With PBEsol on r2SCAN+rVV10 geometries, we obtain for a free-standing (010) slab of monoclinic (P21/c) ZrO2 with 6 cation layers (2 NH3 adsorbed on each surface per 27 Å² cell) (remark: not checked against measurements; sensitive to the arrangement of H) an absolute value of the vacuum-level discontinuity across the film of 0.01 eV.
Calculations on a free-standing (111) slab of monoclinic (P21/c) Hf0.5Zr0.5O2 with 5 cation layers (Hf/Zr alternating plane by plane, after adsorption of 4 H2O per side per 49 Å² cell) with r2SCAN on r2SCAN+rVV10 geometries (remark: not checked against measurements; sensitive to the arrangement of H) yield an absolute value of the vacuum-level discontinuity across the film of 0.12 eV.